Simulation summary

Within DFT-r2SCAN, InCoMg4 in Immm, no. 71 is found to have a states at the Fermi level of 0.22 per eV per atom.
ZnPtMg6 in I4/mmm, no. 139 was studied in DFT-r2SCAN, where its states at the Fermi level equals 0.28 per eV per atom.
Within DFT-r2SCAN, V8Fe in I4/mmm is found to have a states at the Fermi level of 1.09 per eV per atom.
Within DFT-r2SCAN, TaSrO3 in Imma, no. 74 is found to have a states at the Fermi level of 0.22 per eV per atom.
Within DFT-r2SCAN, Ga6ZnCa2 in C2/m, no. 12 is found to have a states at the Fermi level of 0.32 per eV per atom.
Within DFT-r2SCAN, CuRh5La8 in I-4, no. 82 is found to have a states at the Fermi level of 0.27 per eV per atom.
Ba2Au4AlSi3 in P-4m2 was studied in DFT-r2SCAN, where its states at the Fermi level equals 0.38 per eV per atom.
Within DFT-r2SCAN, Nb5Ti5As6 in Amm2, no. 38 is found to have a states at the Fermi level of 0.57 per eV per atom.
Within DFT-r2SCAN, Sc4AlC2Bi in P-6m2, no. 187 is found to have a states at the Fermi level of 0.33 per eV per atom.
Within r2SCAN+rVV10, InLa3Se2 in Immm, no. 71 is found to have a states at the Fermi level of 0.29 per eV per atom.
Within DFT-r2SCAN, Zn11MgCa in C2/m, no. 12 is found to have a states at the Fermi level of 0.27 per eV per atom.
Within r2SCAN+rVV10, ZnCaSr2N in P4/mmm, no. 123 is found to have a states at the Fermi level of 0.36 per eV per atom.
Within DFT-r2SCAN, Y2Co2Si in C2/c is found to have a states at the Fermi level of 0.47 per eV per atom.
InSr2Si2 in P4/mbm, no. 127 was studied in DFT-r2SCAN, where its states at the Fermi level equals 0.36 per eV per atom.
Within DFT-r2SCAN, Pt3Co4Fe in Immm, no. 71 is found to have a states at the Fermi level of 0.64 per eV per atom.
Within DFT-r2SCAN, Mn2Np in Fd-3m, no. 227 is found to have a states at the Fermi level of 1.01 per eV per atom.
CuRhFe2 in P4/mmm, no. 123 was studied in DFT-r2SCAN, where its states at the Fermi level equals 0.58 per eV per atom.
Within DFT-r2SCAN, In6LaBa in Pmm2, no. 25 is found to have a states at the Fermi level of 0.41 per eV per atom.
Sb in Pmma, no. 51 was studied in r2SCAN+rVV10, where its states at the Fermi level equals 0.33 per eV per atom.
half-Heusler PtMgSb was studied in DFT-r2SCAN, where its states at the Fermi level equals 0.40 per eV per atom.
Within DFT-r2SCAN, Nb5Si4 in P4_12_12, no. 92 is found to have a states at the Fermi level of 0.58 per eV per atom.
ZnIr3Sc2 in P-3m1, no. 164 was studied in DFT-r2SCAN, where its states at the Fermi level equals 0.30 per eV per atom.
Within DFT-r2SCAN, ZrTiAuIn in P4mm is found to have a states at the Fermi level of 0.75 per eV per atom.
Within DFT-r2SCAN, GaIn2MgBa in I-4m2, no. 119 is found to have a states at the Fermi level of 0.34 per eV per atom.